Simulation summary

rhombohedral sodium bismuth sulfide (NaBiS2) (R-3m), (11-20) surface, film 12.0 angstroms in thickness by revPBE+D3(BJ) => ionisation energy 4.67 eV
trigonal AlVC2 (P3m1), neutral missing C atom (Va_C) (next to 1 Al and 3 V), calculated in a cell of 32 atoms by GGA-PBE => average nearest-neighbor outward relaxation at the defect site 0.006 angstrom, maximum host-atom displacement 0.064 angstrom
Sn3N4 (P31c), O substituting for N (site 4 of 4), 1 in 16 by SevenNet-0 (machine-learned potential) => substitutional energy -2.98 eV
(11-20) anti-NiAs-type niobium nitride surface, film 9.0 angstroms in thickness by GGA-PBE => workfunction 3.87 eV [experiment: NbN (phase not stated): work function 3.92 eV]
Pd2GaSb (Pmn21), (100) surface, 7.4 Å film by r²SCAN => N(E) within ~0.2 eV of EF 0.419 states/eV per atom
(100) orthorhombic ordered Zr0.5Ti0.5Si surface (Pmn2_1), film 5.6 angstroms in thickness by optB88-vdW => N(E) within ~0.2 eV of EF 0.539 states/eV per atom
aluminum nitride (AlN), (10-10) surface, film 5.4 angstroms in thickness by PBE+D3(BJ) (remark: doubtful: it includes the strain energy of another functional's geometry) => specific surface energy 2.58 J m-2
Ti2TaAlC2 (P63/mmc), Mg substituting for Ti, 25% Mg by GGA-PBEsol => a-axis lattice constant 3.101 angstrom, c 18.92 angstrom, ⟨d⟩ from the doped site to its 3 NNs 2.206 angstrom, ΔV_atom/V_atom 2.895 %